Calculated properties

SiH2I2 adsorbed on Si-terminated PtSi(011) (axes b < a < c) precovered with 3.8 CH3 per nm², lateral cell area: 1.58 nm² | rev-vdW-DF2 | adsorbate I–Si bond length 2.46 Å | adsorbate Si–H bond length 1.49 Å
SiO2 (amorphous, surface OH: 4.1 nm⁻²), band of the O-H stretch of hydrogen-bonded OH bonded to Si (the 3rd highest in wavenumber of 3 such; one mode per cell) at the reacting site before the step O-H* + (O)2Hf(NEtMe)2* → (O)3Hf(NEtMe)* + HNEtMe (earlier: Hf(NEtMe)4 binds at O-H and loses NEtMe as HNEtMe, then the grafted group loses NEtMe as HNEtMe to another O-H), A_cell = 1.5 nm² | r2SCAN+rVV10 (remark: one small patch, and a learned potential made the glass) | mean internuclear distance r of the bonds taking part in the stretch 0.979 Å | bond-parallel Cartesian force constant k∥ between the two bonded atoms 40.5 eV/Å² | hydrogen-bonded H···O separation 1.68 Å
gaseous WCl2(OH), name: dichloro(hydroxo)tungsten | G0W0@ωB97X-D3(BJ)//ωB97X-D3(BJ) (remark: not checked against measurements) | ionization energy of occupied level 7, counted from the highest, degenerate levels grouped 12.7 eV | ionization energy of occupied level 8, counted from the highest, degenerate levels grouped 12.9 eV | ionization energy of occupied level 9, counted from the highest, degenerate levels grouped 13.6 eV | ionization energy of occupied level 10, counted from the highest, degenerate levels grouped 13.9 eV | ionization energy of occupied level 11, counted from the highest, degenerate levels grouped 13.9 eV | ionization energy of occupied level 12, counted from the highest, degenerate levels grouped 14.0 eV
displacement of 3 H2O from [Hf(OH)2(H2O)6]²⁺(aq) by C2H5NO2(aq) to form [Hf(C2H4NO2)(OH)(H2O)4]²⁺(aq), ligand, in any protonation state: acetohydroxamate | DLPNO-CCSD(T)/CBS//B3LYP-D4 plus ωB97M-V/SMD solvation with no outer waters (remark: not checked against measurements, and ωB97M-V/SMD's mean absolute error on binding constants is 9.3 log units) | common logarithm of the reaction equilibrium constant at 25 °C 14.3
(10-14) facet of MnCl2, reaction Mn(CNCH3)* + CNCH3(g) → Mn(CNCH3)2* at a top Mn atom (originally bonded to 5 Cl), A = 1.58 nm² per surface cell | rev-vdW-DF2//r2SCAN+rVV10 (remark: not checked against measurements; a state may be metastable) | reaction energy of the ligand's uptake -0.59 eV
gas-phase protolysis Ti(CH3)2Cp2 + HCl → Ti(CH3)Cp2Cl + CH4 | r2SCAN-D4//ωB97X-D3(BJ) (remark: the same calculation in ωB97M-V missed its lab check on activation energies) | ΔH‡ (298 K, singlet path, vs. separated reactants) -8.5 kJ/mol
the reaction Ru(dmbd)(CO)3* → Ru(CO)3* + dmbd* on Al-terminated RuAl(100) precovered with 22.3 Ru per nm², 1.61 nm² cell, dmbd: 2,3-dimethylbutadiene | rev-vdW-DF2 (remark: this method missed its lab check on clean surfaces' barriers; the surface itself rearranges; the layer rearranges into a higher form than its reference, and a lower one may exist; the search may have missed a lower arrangement of the layer; no saddle was found on the path; it binds differently on the clean surface; the clean surface's value is doubtful) | change in energy of the proposed path's highest point on going from the clean to the covered surface, both measured from the gas -4.42 eV
MoS2, recoiling S atom, 2H polytype, bonded to 3 Mo, 150-atom cell at 0 K, at r2SCAN+rVV10's lattice, kicked about 3° off the line of one of its bonds, away from that neighbour, 98° from pointing at a bonded neighbour, 133° from the c axis, on a line that passes 0.2 Å from the S atom 4.8 Å ahead, one trajectory after a recoil of 9.09 eV | HSE06 on r2SCAN geometries (remark: not checked against measurements) | E_stored (relaxed defect configuration) 6.06 eV